DFT results

[GIPAW in r2SCAN-L, on the structure from r2SCAN] MgAg2GeSe4 (I-4, #82): ²⁵Mg chemical shift = 57.6 ppm